Calculated properties

| compound | symmetry | theory | result |
|---|---|---|---|
| La₃AcH₈ | Pm3̄m | r2SCAN | calculated band-gap energy (incl. SOC) 0.00 eV |
| CaLa₂Y₂ | R3̄m | r2SCAN | hyperbolic bandwidth 0.00 eV; mean imaginary dielectric constant ε₂ due to interband transitions at wavelengths of 800 to 2500 nm 30 |
| Ti₄NiSi₄ | Pnma | r2SCAN | ΔE_f -0.8 eV/atom |
| SrMgRhZn | R3m | r2SCAN | mean net atomic charge of Sr from Bader analysis 1.30 e; mean net atomic charge of Mg from Bader analysis 1.11 e; mean net atomic charge of Rh from Bader analysis -1.98 e; mean net atomic charge of Zn from Bader analysis -0.43 e |